1. rutile tin dioxide, substitutional chromium on the tin site (CrSn), μ<sub>tot</sub>(q = +1) = 1 μB, μ<sub>tot</sub>(q = 0) = 2 μB: DD-r²SCAN (remark: the spin is unsure; such barriers missed their lab check, and real ones can be far lower) classical e⁻ capture barrier (CCD curve crossing, q<sub>initial</sub> = +1) 1.34 eV, Marcus barrier height for electron trapping at the defect with charge +1 2.05 eV, hole capture barrier E<sub>b</sub> (classical, CCD, initial charge state q = 0) 0.01 eV, non-radiative hole-capture barrier by Marcus theory, starting from charge state 0 0.02 eV
2. V_Si close to the interface between pseudomorphic Ge and Si(001), Si side of interface 1, 7.5 Å in, site bound to 4 Si: HSE (remark: one site in one model; one charge is only metastable; this method missed its lab check) ε<sub>vert</sub>(0→-1) − E<sub>V</sub>(Ge) 0.00 eV, relaxation energy after the vertical transition from charge 0 to -1 0.22 eV, ε<sub>vert</sub>(-1→0) − E<sub>V</sub>(Ge) -0.38 eV, relaxation energy after the vertical transition from charge -1 to 0 0.17 eV, mass-weighted atomic displacement on charge capture or emission, ΔQ (0/-1) 3.8 amu^½ Å
3. low-cristobalite SiO<sub>2</sub>(101) carrying 4.9 single (Q³) SiOH groups per 100 Å², reaction O-Hf(C5H5)(NMe2)2* + O → O-HfO(C5H5)(NMe2)* + NMe2 (ligand's substitution by a radical; following O-H* + HfCp(NMe2)3 → O-Hf(C5H5)(NMe2)2* + HNMe2; the grafted Hf is bonded to one O of the surface), 1.63 nm² supercell: r²SCAN+rVV10 (remark: not checked against measurements) overall reaction energy ΔE (isolated reactants → isolated products) -2.47 eV
4. SiH<sub>2</sub>I<sub>2</sub> adsorbed on Si-terminated Mo<sub>3</sub>Si(110) precovered with 7.4 Br per nm², surface cell area 1.35 nm²: rev-vdW-DF2 (remark: this method missed its lab check on clean surfaces) binding energy to the surface (negative if bound) -0.41 eV
5. threefold-coordinated Si atom with one dangling bond and three C neighbours, near the interface between Al<sub>2</sub>O<sub>3</sub> and 4H-SiC(0001), 0.9 Å into the 4H-SiC from interface 1, the Si face, (0001), of 4H-SiC against Al2O3, total charge -1, reaction: among the atoms of Si-H + H in a bond of the channel, a step that breaks C-H, Si-H, O-Al and Al-O and forms Si-C, Si-H, O-Al, Al-O, Al-H, Al-O, O-Al and Al-H: HSE (remark: one path at one site in one model; not checked against measurements) reaction energy, ΔE -2.45 eV
6. layered hexagonal (held flat) AlN with In on 4.17% of the cation sites and Gd on 4.17% of the cation sites, stress-free, one quasi-random Al44In2Gd2N48 cell: GGA-PBEsol (remark: not checked against measurements) a lattice parameter 3.350 Å, c lattice parameter 4.246 Å
7. reaction Ir(MeCp)(chd)* + O* → Ir(cyclo[CH2CHCHCHCHCH])(MeCp)* + OH* on Ir(211) precovered with 7.7 O per nm², 1.82 nm² cell, chd: 1,3-cyclohexadiene: rev-vdW-DF2 (remark: this method missed its lab check on clean surfaces' barriers; the barrier may be far too high, as the path may not begin at the reactant's lowest pose; it binds differently on the clean surface; the clean surface's cell may differ in width) coverage-induced shift of the transition-state energy from its clean-surface value, both relative to the gas phase 3.46 eV
8. bare rutile TiO<sub>2</sub>(110), ordered monolayer of the thiol C6H6S (R-SH → RS* + H*, R = phenyl, H* on a surface anion), areal density 2.61 nm⁻², 1-molecule supercell: r²SCAN+rVV10 on rev-vdW-DF2 geometries (remark: this kind of calculation missed its lab check; sensitive to the slab's thickness; such changes were mostly too negative) surface-dipole contribution to the work function change on coating (vacuum-level step, no band bending) -0.48 eV
9. elementary step CH<sub>3</sub>OH* → CH<sub>3</sub>* + OH* over silicon-terminated ZrSi<sub>2</sub>(021) indexed with c < a < b: harmonic transition-state theory on r²SCAN+rVV10//rev-vdW-DF2 (remark: the same calculation in rev-vdW-DF2 missed its lab check on barriers; a lower path, on which other bonds change too, may exist) 200 °C forward rate constant, log10(k/s⁻¹) 0.0, 300 °C forward rate constant, log10(k/s⁻¹) 2.4, 400 °C forward rate constant, log10(k/s⁻¹) 4.1, common logarithm of the rate constant of the back reaction in s⁻¹ per site, at 300 °C and unit coverages -19.6, log10 of the probability of reaction per surface impingement from the gas at 300 °C -7.1
10. unsupported 6-cation-layer (100) slab cleaved from ferroelectric o-Hf<sub>0.5</sub>Zr<sub>0.5</sub>O<sub>2</sub> (Pca21), polar axis c, Hf and Zr in alternate planes, 1×2 cell, bare, doped with 1 Ce for Hf per 51 Å² cell, dopants in the second cation layer at the face with the lower vacuum level before doping: r²SCAN+rVV10 (remark: not checked against measurements; the k-mesh can miss a band edge) IE at the face with the higher vacuum level in the undoped film 7.58 eV, ionization energy of the face with the lower pre-doping vacuum level 7.33 eV, χ at the face whose vacuum level was higher before doping 5.77 eV, EA, face with the lower undoped vacuum level 5.52 eV, theoretical E<sub>g</sub> (counting any surface states) 1.8 eV
11. Ge (germanium) [Fd-3m, No. 227], Ga on Ge's site at the 90° Shockley partial, Burgers vector 1/6⟨112⟩, line along ⟨110⟩, glide plane (111), core structure: glide set, with the single-period reconstruction, one defect per 16.1 Å of line: r²SCAN nearest-neighbor distance of Ga at the dislocation core, charge state -1 2.45 Å, Loewdin partial charge of the gallium atom at the dislocation core, for overall defect charge -1 -0.10 e, distance r from the core center, most stable site, charge state -1 3.5 Å, excess Voronoi cell volume in the defect-free core at its preferred segregation site (charge state -1) 7.0 %
12. interstitial O<sub>2</sub> molecule in a-GaZnO with Ga:Zn = 1:1, adjacent to a void, where the 0 charge state is a spin-triplet O<sub>2</sub> molecule with one O coordinated to Zn at 2.33 Å and the other to no cation, E<sub>F</sub> at the conduction band edge, with respect to gaseous O<sub>2</sub>: DD-PBE0 (remark: a learned potential made the glass; not checked against measurements, and a related check on crystals missed; without dispersion; one site in one model) formation energy at charge 0 0.77 eV, formation energy at charge -1 -1.20 eV
13. IrO<sub>2</sub> (iridium oxide) [P4<sub>2</sub>/mnm, No. 136], vacancy-mediated migration of lithium, Ir sublattice, paired with V_Ir, rich limits at the elemental references or the onset of spontaneous vacancy formation, other compounds not considered: PBEsol on r²SCAN geometries (remark: the same calculation in r2SCAN missed its lab check; a structure wasn't relaxed in its final electronic state; diffusion in real samples may be far faster) Ir-rich activation energy for diffusion via equilibrium vacancies 7.32 eV, O-rich activation energy for diffusion via equilibrium vacancies 4.67 eV
14. protonolysis reaction VOCl<sub>3</sub>(g) + CH<sub>3</sub>OH(g) → VO(CH<sub>3</sub>O)Cl<sub>2</sub>(g) + HCl(g): CCSD(T)//ωB97X-D3(BJ) (remark: the same calculation in ωB97M-V missed its lab check on activation energies; its basis overbinds saddles with such heavy atoms, so the barrier is probably too low) enthalpy of the singlet transition state relative to the separated reactants at 298 K 34.9 kJ/mol
15. Ca-Hf co-doped wurtzite AlN with 16.7% Ca and 16.7% Hf on the cation sites, (0001) layer, -2% biaxial strain, one quasi-random Al<sub>32</sub>Ca<sub>8</sub>Hf<sub>8</sub>N<sub>48</sub> structure, lowest polarization-inversion path found with no constraint on the path, 48 formula units: r²SCAN+rVV10 (remark: not checked against measurements) polarisation switching barrier 38.9 meV per formula unit
16. clean amorphous Al<sub>2</sub>O<sub>3</sub> surface, one impact of a neutral 25 eV Ar atom, incidence 0° from the normal, target 0.1 Å from the outermost atom, O, straight path 0.10 Å from O at the top and 1.49 Å from Al located 0.5 Å below the top, T<sub>slab</sub> = 0 K, depth counted down from the host's highest atom, negative above: r²SCAN molecular dynamics (remark: the total energy wasn't well conserved; one trajectory, not a mean; a learned potential made the glass) increase in potential energy at t = 1.2 fs -0.01 eV, increase in potential energy at t = 7.1 fs 0.18 eV, increase in potential energy at t = 13.1 fs 2.01 eV, increase in potential energy at t = 19.8 fs 8.52 eV, increase in potential energy at t = 21.4 fs 9.14 eV, increase in potential energy at t = 31.9 fs 8.50 eV